Computed values

Cr<sub>2</sub>Ta<sub>2</sub>O<sub>11</sub> in R-3m, #166 by r²SCAN+rVV10 → exfoliation energy 23.9 meV/Å², exfoliation energy 42 meV/atom, layer ionisation energy 8.71 eV, layer electron affinity 6.45 eV
SiAsSe in Pnna by r²SCAN+rVV10 → exfoliation energy 17.5 meV/Å², exfoliation energy 71 meV/atom, layer ionisation energy 5.94 eV, layer electron affinity 3.41 eV
BaSrAu in P3m1, #156 by r²SCAN+rVV10 → exfoliation energy 31.2 meV/Å², exfoliation energy 190 meV/atom, exfoliation energy from a better stacking 32.0 meV/Å², layer states at Fermi level 0.58 per eV per atom, layer work function 2.84 eV
AsPO4 in P21/m by r²SCAN+rVV10 → exfoliation energy 25.0 meV/Å², exfoliation energy 62 meV/atom, layer ionisation energy 7.46 eV, layer electron affinity 2.01 eV
gallium monobromide (GaBr) in C2/m, #12 by r²SCAN+rVV10 → exfoliation energy 9.7 meV/Å², exfoliation energy 49 meV/atom, layer ionisation energy 4.82 eV, layer electron affinity 3.83 eV, layer thickness between outermost nuclei 3.75 Å
MoO(P<sub>2</sub>O<sub>7</sub>) in C2/m, #12 by r²SCAN+rVV10 → exfoliation energy 17.5 meV/Å², exfoliation energy 28 meV/atom, layer ionisation energy 8.21 eV, layer electron affinity 6.45 eV, layer thickness between outermost nuclei 7.88 Å
ZrTaS<sub>4</sub> in P2/m, #10 by r²SCAN+rVV10 → exfoliation energy 21.4 meV/Å², exfoliation energy 76 meV/atom, layer states at Fermi level 0.35 per eV per atom, layer work function 5.31 eV, layer thickness between outermost nuclei 3.00 Å
RhPoBr in C2/m by r²SCAN+rVV10 → exfoliation energy 20.9 meV/Å², exfoliation energy 91 meV/atom, layer ionisation energy 5.34 eV, layer electron affinity 4.01 eV